Simulation summary

Task: estimate the r2SCAN result for Ho2InGe2 (110) [P4/mbm].
Answer: surface energy per unit area 0.96 J m⁻²

Q: What does r2SCAN give for the (110) surface of tetragonal Fe2B [I4/mcm]?
A: The surface energy per unit area is 3.05 J m⁻².